At the HSE06 hybrid DFT level, TiCaSb2 in R-3m shows a theoretical band gap of 0.00 eV.
At the r2SCAN+rVV10 level, C8H7BF4O2Si in P-1 shows a field gradient Vzz (Si) of 6.80 ×10²¹ V/m², a field gradient's asymmetry (Si) of 0.40, a field gradient Vzz (B) of 2.88 ×10²¹ V/m², a field gradient's asymmetry (B) of 0.42, a quadrupole coupling size (B) of 2.82 MHz and a highest NQR line (B) of 1.45 MHz.
According to r2SCAN meta-GGA, Co9Mn2Sc in R-3m has a field gradient Vzz (Sc) of 3.24 ×10²¹ V/m², a field gradient's asymmetry (Sc) of 0.00, a quadrupole coupling size (Sc) of 17.2 MHz, a highest NQR line (Sc) of 3.69 MHz, a field gradient Vzz (Mn) of 0.69 ×10²¹ V/m² and a field gradient's asymmetry (Mn) of 0.00.
At the r2SCAN meta-GGA level, Ag2CrV2S6 in C2/m shows a field gradient Vzz (V) of -4.69 ×10²¹ V/m², a field gradient's asymmetry (V) of 0.79, a quadrupole coupling size (V) of 5.90 MHz and a highest NQR line (V) of 1.18 MHz.
At the r2SCAN meta-GGA level, InPd4Se8 in F-43m shows a unscreened plasma energy of free electrons of 2.93 eV, a lowest plasmon of 17.70 eV, a sunlight absorbed by an opaque piece of 54 %, a daylight through a 10 nm film of 26 % and a mean interband ε2 from 800 to 2500 nm of 17.
According to r2SCAN meta-GGA, ZnTiZrHf in P4mm has an absorption of a small sphere in water (400 to 700 nm) of 16 μm²/μm³ and an absorption of a small sphere in water (700 to 1350 nm) of 3.9 μm²/μm³.
According to r2SCAN meta-GGA, In2Ag3MgY3 in Amm2 has a width of hyperbolic range of 0.00 eV and a mean interband ε2 from 800 to 2500 nm of 32.
At the r2SCAN meta-GGA level, ZnPdEr in P-62m shows a volume of 18.9 Å³ per atom.
At the r2SCAN meta-GGA level, Ir9Zr2Mg in P4/mmm shows a theoretical band gap with spin-orbit coupling of 0.00 eV.
At the r2SCAN meta-GGA level, ZnCa2As2 in Ibam shows a mean Bader basin volume (Ca) of 14.7 Å³, a mean Bader basin volume (Zn) of 14.2 Å³ and a mean Bader basin volume (As) of 37.4 Å³.
At the r2SCAN+rVV10 level, C16H14N4O5 in P-1 shows a formation energy of -0.17 eV per atom.
At the r2SCAN meta-GGA level, Ca2PdZn3 in R-3m shows a states at the Fermi level per eV per atom of its element (Ca 3d) of 0.69, a states at the Fermi level per eV per atom of its element (Pd 4d) of 0.18 and a states at the Fermi level per eV per atom of its element (Zn 3d) of 0.010.
At the r2SCAN meta-GGA level, Mg4Ru in I4/m shows a formation energy of -0.02 eV per atom.
According to r2SCAN meta-GGA, Ga3FeSc2 in P-1 has a nearest neighbours (Fe–Ga) of 2.42 Å and a nearest neighbours (Sc–Ga) of 2.88 Å.
According to r2SCAN meta-GGA, ZnHf4C2Sb in P-6m2 has an interband ε2 (3 eV) of 9.3 and an interband ε2 (5 eV) of 9.5.
According to r2SCAN meta-GGA, Ga5AgMg6 in Cmmm has a nearest neighbours (Mg–Ag) of 2.91 Å and a nearest neighbours (Mg–Ga) of 2.91 Å.